HSE06@PBE run on GaSe, sheet, two layers, turned 180°, Se over a hollow finished: calculated band gap Eg = 2.18 eV
DFT-LDA run on indium(II) telluride, two-dimensional crystal, two layers, parallel, Te over a hollow finished: calculated band gap Eg = 0.85 eV
DFT-LDA run on K2ClI (R-3m) finished: calculated band gap Eg = 3.65 eV
GW (G₀W₀@PBEsol) run on orthorhombic ordered Sn₀.₅Ge₀.₅S (Cmc2₁) finished: calculated band gap Eg = 0.84 eV
r²SCAN run on hexagonal FeCo₂ (P6̄m2) finished: calculated band gap Eg = 0.00 eV
rev-vdW-DF2 run on CoO2, sheet, two layers, parallel, O over Co finished: calculated band gap Eg = 0.00 eV
optB86b-vdW run on SnSTe, two-dimensional crystal finished: calculated band gap Eg = 0.00 eV
HSE run on PtSSe, two-dimensional crystal, two layers, turned 180°, Se over Se finished: calculated band gap Eg = 1.29 eV
HSE run on stannic sulfide, two-dimensional crystal, two layers, parallel, S over a deeper S finished: calculated band gap Eg = 2.35 eV
PBE0@PBE run on tetragonal ordered Sn₀.₅Ge₀.₅S₀.₅Te₀.₅ (P4mm) finished: calculated band gap Eg = 0.71 eV
DFT-LDA run on AsSbSe₂Te, two-dimensional crystal, two layers, turned 180°, Se over As (remark: doubtful: the k-points may have missed a band edge, or a crossing of bands) finished: calculated band gap Eg = 0.44 eV
r²SCAN run on trigonal ordered W₀.₅Mo₀.₅Se₀.₅S₀.₅Te (P3m1), 2 + 2 superlattice finished: calculated band gap Eg = 0.41 eV
vdW-DF-C09 run on orthorhombic ordered Ta₀.₅Nb₀.₅W₂ (Cmme), 2 + 2 superlattice finished: calculated band gap Eg = 0.00 eV
HSE06+D3(BJ)-ATM run on hafnium(IV) selenide, two-dimensional crystal, two layers, parallel, Se over a deeper Se finished: calculated band gap Eg = 1.08 eV
HSE06@PBE run on orthorhombic HfGeSi₂O₈ (Pmm2), 2 + 2 superlattice finished: calculated band gap Eg = 4.72 eV
PBE+D3(BJ) run on ScSbSe₂Te, two-dimensional crystal, two layers, parallel, Te over a deeper Se finished: calculated band gap Eg = 0.00 eV
HSE run on hexagonal ordered Si₀.₅Ge₀.₅ (P6̄m2) finished: calculated band gap Eg = 0.98 eV [expt.: Si0.5Ge0.5 (alloy, amorphous): optical gap = 1.43 eV (film, hydrogenated a-Si,Ge:H, about 50 at.% Ge, magnetron sputtered, Tauc plot)]
PBE0 run on trigonal ordered ZnSe₀.₅S₀.₅ (P3m1), 4 + 4 superlattice finished: calculated band gap Eg = 3.05 eV
GLLB-SC run on GeBrI, two-dimensional crystal, two layers, parallel, I over Ge finished: calculated band gap Eg = 3.26 eV
GGA-PBEsol run on tetragonal Fe₂Co₃Ni₃ (P4̄m2) finished: calculated band gap Eg = 0.00 eV
RPBE run on B31 rhodium monosilicide finished: calculated band gap Eg = 0.00 eV
DFT-LDA run on ScBiSe₂Te, two-dimensional crystal, two layers, parallel, Te over Sc finished: calculated band gap Eg = 0.21 eV
GGA-PBEsol run on hexagonal ordered NiS₀.₅Se₀.₅ (P6̄m2) finished: calculated band gap Eg = 0.00 eV
GLLB-SC run on SnBiSbTe₄, two-dimensional crystal, two layers, parallel, Te over Sb finished: calculated band gap Eg = 0.92 eV